{"compound": "clean C54-TiSi2(001)", "system": "surface Ti atom (bonded to 8 Si, and to Se of the adsorbate; level with the adsorbate-free surface's top heavy atom) beside intact adsorbed H2Se, 0.64 nm⁻² coverage", "method": "RPBE ΔSCF on r²SCAN+rVV10 geometries", "remark": "its lab check passed, but had no case like this; the thin slab distorts; the surface is metastable, as it has a lower form; its calibration, in a metal, may not carry over; at best metastable, as a reacted form is lower", "EB(Ti 2p3/2) (EF = 0, calibrated to one experimental line) [eV]": 453.83}
{"compound": "clean (100)-oriented TiN surface", "system": "surface Ti atom (bonded to H and 5 N; 0.1 Å above the adsorbate-free surface's top heavy atom) beside the adsorbed product of the step MeOH → OMe* + H* (MeOH dissociates at a bond to H), 0.86 nm⁻² coverage", "method": "RPBE ΔSCF on r²SCAN+rVV10 geometries", "remark": "its lab check passed, but had no case like this; the program warned about the relaxation's electronic state; its calibration, in a metal, may not carry over; the product may have lower forms", "EB(Ti 2p3/2) (EF = 0, calibrated to one experimental line) [eV]": 454.97}
{"compound": "OH-terminated anatase TiO2(001) (4.7 terminal OH nm⁻²)", "system": "Ti atom (in C6H16N2Ti; bonded to 2 N, and to 2 O of the surface) of the adsorbed product of the step O-H* + O-Ti(NEtMe)3* → (O)2Ti(NEtMe)2* + HNEtMe (earlier: Ti(NEtMe)4 binds at O-H and loses NEtMe as HNEtMe), 0.78 nm⁻² coverage", "method": "r²SCAN ΔSCF on r²SCAN+rVV10 geometries", "remark": "its lab check passed, but had no case like this; the real surface's full reconstruction is left out; its calibration, in a metal, may not carry over; the product may have lower forms; less sure for a transition metal in a compound", "binding energy Eb of the titanium 2p3/2 level with respect to the vacuum level of the surface without adsorbates (calibrated to one measured line) [eV]": 461.82}